First-principles data

RPBE gives the isolated Sn adatom on Ag(111) at an A step (square microfacet) (remark: the same calculation in r2SCAN+rVV10 missed its lab check on metal adatoms) an adsorption energy at the step's foot, from the free atom (negative if bound) of -3.011 eV. RPBE predicts that a single Mg adatom at a B step (with a triangular microfacet) of Pt(111) (remark: the same calculation in r2SCAN+rVV10 missed its lab check on metal adatoms; the program warned about an electronic state) has an adsorption energy at the step's foot, from the free atom (negative if bound) of -3.174 eV. PBEsol predicts that a single Mg atom adsorbed at a close-packed step of Al(100) (remark: the same calculation in r2SCAN+rVV10 missed its lab check on metal adatoms) has an adsorption energy at the step's foot, from the free atom (negative if bound) of -1.694 eV.